Computed values

[HSE06 (partly with r²SCAN force constants) + T-matrix and Boltzmann transport] rhombohedral GaInZnO4 (R3m), F_i, ordered structure, charge state -1, phonon-carrier scattering neglected, defect concentration 1×10²⁰ cm⁻³, directionally averaged (remark: the same calculation in r2SCAN missed its lab check on dopants that give free carriers; the defect's scattering is probably a little low; the real, disordered material conducts heat much less well; probably a little high, from the phonon mesh): decrease in the lattice contribution to the thermal conductivity at 300 K = 16 %, excess thermal resistivity at 300 K = 7.8 m K/kW
[hybrid DFT (HSE06)] wurtzite AlN (P63mc), Pb_Al (remark: this method missed its lab check): highest stable charge state = 1 e, lowest stable charge state = -1 e
[DFT (PBEsol)] cubic Au5Ca (F-43m), r2SCAN-optimized geometry: areal ballistic conductance for transport normal to the (001) plane = 0.374 ×10¹⁵ S/m², areal ballistic conductance for transport normal to the (110) plane = 0.378 ×10¹⁵ S/m², areal ballistic conductance for transport normal to the (111) plane = 0.381 ×10¹⁵ S/m²
[r²SCAN+rVV10] β-Si3N4(0001) (NH2: 6.0 nm⁻², NH: 6.0 nm⁻²), band of the Si-N stretch of NH2 bonded to Si (mixed with the motion of the slab's own bonds; one mode per cell) at the reacting site after the step N-H* + Hf(NMe2)4 → N-Hf(NMe2)3* + HNMe2, supercell cross-section 1.5 nm² (remark: not checked against measurements; the product may have lower forms): absolute IR intensity A per cell (E-field perpendicular to the surface) = 0.4 km/mol
[ωB97M-V/SMD//B3LYP-D4] rupture of the Si–N linkage of Si(NH2)3-NH2, a molecular model of silicon nitride, by F⁻ together with NH4⁺ in aqueous medium, 3 additional explicit water molecules, 1 M preassociated etchant, alternative associative pathway, not the lowest path found (remark: this method missed its lab check; ωB97M-V's Si-N barriers are far below those from measured etch rates): activation free energy at 25 °C (largest rise from the reactants or any earlier minimum) = 42.1 kJ mol⁻¹
[r²SCAN+rVV10//rev-vdW-DF2] loss of one H atom from adsorbed NH3 to the Mo(110) surface, leaving NH2* and H* (remark: the same calculation in rev-vdW-DF2 missed its lab check): barrier height from the adsorbed reactant to the transition state = 0.78 eV, apparent activation energy relative to the gas-phase reactant = -0.44 eV
[harmonic transition-state theory on r²SCAN+rVV10//rev-vdW-DF2] elementary step cyclo[CH2CH2CH2CH2CH2CH2CH2CH]* → cyclo[CH2CH2CH2CH2CH2CH2CHCH]* + H* on the Rh(111) surface (remark: the same calculation in rev-vdW-DF2 missed its lab check on barriers; the slab's lower magnetic state isn't used): log10 of the rate constant of the forward reaction in s⁻¹ at 200 °C = 9.4, log10 of the rate constant of the forward reaction in s⁻¹ at 300 °C = 10.1, log10 of the rate constant of the forward reaction in s⁻¹ at 400 °C = 10.6, log10 of the backward rate constant in site⁻¹ s⁻¹ at 300 °C and unit coverages = 4.0
[ωB97M-V/SMD//B3LYP-D4] second transition state of Si-N bond breaking during aqueous etching of SiCN with HF (modeled by the Si(NH2)3-N(CH3)SiH3 cluster), 3 further explicit waters, etchant at 1 mol/L, associative path; at this point: H transfer: Si-N WBO (bond to leaving group) = 0.55, intrinsic atomic orbital partial charge on the central silicon atom = 1.76 e, IAO charge q(N) of the leaving atom = -0.87 e
[optB88-vdW//rev-vdW-DF2] Co(CH3CH(CH2)NC(CH3)NCH(CH3)CH3) adsorbed on Co/Si-terminated CoSi(100) (remark: the same calculation in rev-vdW-DF2 missed its lab check): reaction energy to form it from solid cobalt and gaseous CH4, NH3 and H2 = 5.52 eV
[ωB97M(2)//PBE0-D3(BJ)] the gas-phase reaction SiMe3Cl → SiMe3 + Cl: bond-breaking enthalpy at 298 K = 495.1 kJ mol⁻¹
[a collision-limit estimate on PBE0-D3(BJ)] the gas-phase reaction GaCl3(NH2Me) → GaCl3 + MeNH2 (remark: not checked against measurements): upper-bound log10 k(p→∞) at 200 °C, with k in s⁻¹ = 1.9, upper-bound log10 k(p→∞) at 300 °C, with k in s⁻¹ = 4.7, upper-bound log10 k(p→∞) at 400 °C, with k in s⁻¹ = 6.7
[DFT (r2SCAN)] amorphous In-Ga-Zn-O (In:Ga:Zn = 1:3:2), Zn atom (bonded to 4 O; to 5 O without the defect; 2.35 Å from the defect) at an O vacancy holding one H (charge +1; as H on metal; the missing O was bonded to 3 Ga and 1 Zn; nearest metals Ga at 1.8 Å, Ga at 2.2 Å, Ga at 2.3 Å, Zn at 2.3 Å and Ga at 2.9 Å) (remark: not checked against measurements; a learned potential made the glass; without the cell's charged background, about 0.2 eV higher per unit of positive charge; with the core hole its sign may differ): initial-state Zn 1s core-level binding energy shift relative to the Zn average in the defect-free film = 0.36 eV, initial-state Zn 1s core-level shift (CLS) from the same atom's binding energy in the pristine structure = 0.41 eV